PBEsol on HSE06 geometries run on SiO2 on the (0001) and (000-1) surfaces of 4H-SiC, C vacancy (charge 0; 3.8 Å into the 4H-SiC from the interface at the Si face (0001) of 4H-SiC; nearest its centre are Si at 1.8 Å, Si at 1.9 Å and Si at 1.9 Å) in a stack (remark: atoms' shifts narrowly missed their lab check; one small model of the interface) finished: mean initial-state C 1s core-level shift (CLS) in binding energy due to the defect for 2 atoms at 3.1 Å from its centre (higher in value of 2 inequivalent sets there) = 0.17 eV, defect-induced initial-state C 1s core-level shift for one atom 3.2 Å from the defect center = -0.06 eV, defect-induced C 1s XPS binding energy shift in the initial-state approximation for the one atom of the lower-valued of 2 types located 3.3 Å from the center of the defect = -0.18 eV, defect-induced chemical shift of the carbon 1s binding energy (initial state, one atom, higher-valued of 2 environments at 3.3 Å from the defect centre) = -0.06 eV, defect-induced initial-state Si 2p core-level shift for one atom 3.5 Å from the defect center = 0.02 eV